formula & functional & remark & density (d) [g/cm^3] & Young's modulus (Y) [GPa] & average cation CN & average bond length [Å] & formation energy per atom (E_form) [eV atom⁻¹] \\
\hline
Zn₀.₇₅Si₀.₁₅In₀.₁O₁.₂ glass & r2SCAN+rVV10 & a learned potential made the glass & 5.162 & 93.1 & 4.26 & 1.953 & -1.88 \\